Simulation summary

Formula  Space group  Functional  Remark  ε_s
ZrTiPdPtSi2  I212121  DFT (PBEsol)  doubtful  22.9